Computed values

compound  space group  method  remark  magnetic moment [Bohr magnetons per atom]
holmium(III) telluride  Fddd  r²SCAN+rVV10  4f moments left out  0.0
ordered Hf₀.₅Zr₀.₅N  R3̄m  LDA  -  0.0
La₄Mg₃In  Im3̄m  r²SCAN  -  0.0
Cd₄TeSe₂S  I4̄2m  r²SCAN+rVV10  -  0.0